Simulation summary

TM run on CuNiMg4 (#124), (101) face, film 4.0 angstroms in thickness finished: work function φ = 3.53 eV